Crystal  Space group  Functional  Result
La10Ga3Ge3  P-62m  r²SCAN  worst-axis ρ_0λ 59.0 ×10⁻¹⁶ Ω m²; spin polarization of the current -46 %
monoclinic SnNiY2  P2_1/m  r²SCAN  worst-axis ρ_0λ 88.8 ×10⁻¹⁶ Ω m²
tetragonal Al16Rh3Sc4  P4/mmm  r²SCAN  worst-axis ρ_0λ 38.6 ×10⁻¹⁶ Ω m²
tetragonal Al3La4O10  I4/mmm  r²SCAN  worst-axis ρ_0λ 824 ×10⁻¹⁶ Ω m²